Computed values

* CNH/Ir(111) adsorption system: rev-vdW-DF2 shortest bond from adsorbate C to surface Ir 1.86 Å, C-N bond length within the adsorbate 1.19 Å, N-H bond length within the adsorbate 1.01 Å